Task: estimate the HSE06 on r²SCAN+rVV10 geometries result for yttrium-doped Al0.67Sc0.33N, hexagonal BN-like polymorph with planarity enforced, 8.33% cation-site doping (film constrained in plane to the (0001) net of the wurtzite phase, equibiaxial strain 0%, alloy modeled by one Al28Sc16Y4N48 SQS) (remark: not checked against measurements).
Answer: energy relative to the wurtzite film 220.0 meV per formula unit

Task: estimate the DFT-LDA result for scandium-doped GaN, hexagonal BN-like polymorph with planarity enforced, 41.7% cation-site doping (film constrained in plane to the (0001) net of the wurtzite phase, equibiaxial strain +3%, alloy modeled by one Ga28Sc20N48 SQS) (remark: not checked against measurements).
Answer: energy relative to the wurtzite film 100.3 meV per formula unit

Q: What does HSE06 on r²SCAN+rVV10 geometries give for layered hexagonal (held flat) Al0.67Sc0.33N with Ga on 8.33% of the cation sites (clamped to the wurtzite phase's (0001) plane at 0% biaxial strain, one quasi-random Al28Sc16Ga4N48 cell) (remark: not checked against measurements)?
A: The energy relative to the wurtzite film is 245.2 meV per formula unit.

Q: What does DFT-LDA give for boron-doped GaN, hexagonal BN-like polymorph with planarity enforced, 8.33% cation-site doping (film constrained in plane to the (0001) net of the wurtzite phase, equibiaxial strain 0%, alloy modeled by one Ga44B4N48 SQS) (remark: not checked against measurements)?
A: The energy relative to the wurtzite film is 497.5 meV per formula unit.

Task: estimate the r²SCAN result for gadolinium-doped GaN, hexagonal BN-like polymorph with planarity enforced, 8.33% cation-site doping (film constrained in plane to the (0001) net of the wurtzite phase, equibiaxial strain 0%, alloy modeled by one Ga44Gd4N48 SQS) (remark: not checked against measurements).
Answer: energy relative to the wurtzite film 503.6 meV per formula unit

Q: What does HSE06 on r²SCAN+rVV10 geometries give for scandium-doped AlN, hexagonal BN-like polymorph with planarity enforced, 16.7% cation-site doping (film constrained in plane to the (0001) net of the wurtzite phase, equibiaxial strain -2%, alloy modeled by one Al40Sc8N48 SQS) (remark: not checked against measurements)?
A: The energy relative to the wurtzite film is 487.8 meV per formula unit.

Q: What does DFT-LDA give for layered hexagonal (held flat) AlN with Ca on 8.33% of the cation sites and Si on 8.33% of the cation sites (clamped to the wurtzite phase's (0001) plane at -2% biaxial strain, one quasi-random Al40Ca4Si4N48 cell) (remark: not checked against measurements)?
A: The energy relative to the wurtzite film is 598.0 meV per formula unit.

Task: estimate the DFT-LDA result for layered hexagonal (held flat) Al0.75Sc0.25N with Y on 8.33% of the cation sites (clamped to the wurtzite phase's (0001) plane at -2% biaxial strain, one quasi-random Al32Sc12Y4N48 cell) (remark: not checked against measurements).
Answer: energy relative to the wurtzite film 374.6 meV per formula unit

Q: What does r²SCAN give for lanthanum-doped Al0.67Sc0.33N, hexagonal BN-like polymorph with planarity enforced, 8.33% cation-site doping (film constrained in plane to the (0001) net of the wurtzite phase, equibiaxial strain -1%, alloy modeled by one Al28Sc16La4N48 SQS) (remark: not checked against measurements)?
A: The energy relative to the wurtzite film is 373.8 meV per formula unit.

Task: estimate the GGA-PBEsol result for layered hexagonal (held flat) AlN with Gd on 8.33% of the cation sites (clamped to the wurtzite phase's (0001) plane at -1% biaxial strain, one quasi-random Al44Gd4N48 cell) (remark: not checked against measurements).
Answer: energy relative to the wurtzite film 459.1 meV per formula unit

Task: estimate the r²SCAN result for indium-doped AlN, hexagonal BN-like polymorph with planarity enforced, 33.3% cation-site doping (film constrained in plane to the (0001) net of the wurtzite phase, equibiaxial strain +1%, alloy modeled by one Al32In16N48 SQS) (remark: not checked against measurements).
Answer: energy relative to the wurtzite film 457.5 meV per formula unit

Task: estimate the r²SCAN result for magnesium-doped ZnO, hexagonal BN-like polymorph with planarity enforced, 33.3% cation-site doping (film constrained in plane to the (0001) net of the wurtzite phase, equibiaxial strain -3%, alloy modeled by one Zn32Mg16O48 SQS) (remark: not checked against measurements).
Answer: energy relative to the wurtzite film 349.6 meV per formula unit

Q: What does DFT-LDA give for gallium-doped Al0.75Sc0.25N, hexagonal BN-like polymorph with planarity enforced, 8.33% cation-site doping (film constrained in plane to the (0001) net of the wurtzite phase, equibiaxial strain +1%, alloy modeled by one Al32Sc12Ga4N48 SQS) (remark: not checked against measurements)?
A: The energy relative to the wurtzite film is 200.1 meV per formula unit.

Task: estimate the DFT-LDA result for layered hexagonal (held flat) GaN with Lu on 8.33% of the cation sites (clamped to the wurtzite phase's (0001) plane at -3% biaxial strain, one quasi-random Ga44Lu4N48 cell) (remark: not checked against measurements).
Answer: energy relative to the wurtzite film 635.1 meV per formula unit

Task: estimate the r²SCAN+rVV10 result for scandium-doped AlN, hexagonal BN-like polymorph with planarity enforced, 25% cation-site doping (film constrained in plane to the (0001) net of the wurtzite phase, equibiaxial strain +3%, alloy modeled by one Al36Sc12N48 SQS) (remark: not checked against measurements).
Answer: energy relative to the wurtzite film 101.2 meV per formula unit

Task: estimate the GGA-PBEsol result for layered hexagonal (held flat) AlN with Sc on 41.7% of the cation sites (clamped to the wurtzite phase's (0001) plane at -1% biaxial strain, one quasi-random Al28Sc20N48 cell) (remark: not checked against measurements).
Answer: energy relative to the wurtzite film 182.9 meV per formula unit

Q: What does GGA-PBEsol give for layered hexagonal AlN co-doped with 16.7 cat% Mg and 8.33 cat% Ta, held flat (film constrained in plane to the (0001) net of the wurtzite phase, equibiaxial strain -1%, alloy modeled by one Al36Mg8Ta4N48 SQS) (remark: not checked against measurements)?
A: The energy relative to the wurtzite film is 357.0 meV per formula unit.

Q: What does GGA-PBEsol give for scandium-doped GaN, hexagonal BN-like polymorph with planarity enforced, 25% cation-site doping (film constrained in plane to the (0001) net of the wurtzite phase, equibiaxial strain -3%, alloy modeled by one Ga36Sc12N48 SQS) (remark: not checked against measurements)?
A: The energy relative to the wurtzite film is 532.5 meV per formula unit.

Task: estimate the r²SCAN result for gadolinium-doped GaN, hexagonal BN-like polymorph with planarity enforced, 16.7% cation-site doping (film constrained in plane to the (0001) net of the wurtzite phase, equibiaxial strain -1%, alloy modeled by one Ga40Gd8N48 SQS) (remark: not checked against measurements).
Answer: energy relative to the wurtzite film 485.7 meV per formula unit

Task: estimate the GGA-PBEsol result for layered hexagonal (held flat) AlN with B on 4.17% of the cation sites (clamped to the wurtzite phase's (0001) plane at -3% biaxial strain, one quasi-random Al46B2N48 cell) (remark: not checked against measurements).
Answer: energy relative to the wurtzite film 624.4 meV per formula unit

Q: What does r²SCAN+rVV10 give for layered hexagonal (held flat) AlN with Lu on 33.3% of the cation sites (clamped to the wurtzite phase's (0001) plane at -2% biaxial strain, one quasi-random Al32Lu16N48 cell) (remark: not checked against measurements)?
A: The energy relative to the wurtzite film is 458.1 meV per formula unit.

Task: estimate the DFT-LDA result for lanthanum-doped AlN, hexagonal BN-like polymorph with planarity enforced, 16.7% cation-site doping (film constrained in plane to the (0001) net of the wurtzite phase, equibiaxial strain +1%, alloy modeled by one Al40La8N48 SQS) (remark: not checked against measurements).
Answer: energy relative to the wurtzite film 384.7 meV per formula unit

Q: What does DFT-LDA give for lutetium-doped AlN, hexagonal BN-like polymorph with planarity enforced, 16.7% cation-site doping (film constrained in plane to the (0001) net of the wurtzite phase, equibiaxial strain +2%, alloy modeled by one Al40Lu8N48 SQS) (remark: not checked against measurements)?
A: The energy relative to the wurtzite film is 212.2 meV per formula unit.

Q: What does HSE06 on r²SCAN+rVV10 geometries give for lutetium-doped GaN, hexagonal BN-like polymorph with planarity enforced, 16.7% cation-site doping (film constrained in plane to the (0001) net of the wurtzite phase, equibiaxial strain 0%, alloy modeled by one Ga40Lu8N48 SQS) (remark: not checked against measurements)?
A: The energy relative to the wurtzite film is 462.4 meV per formula unit.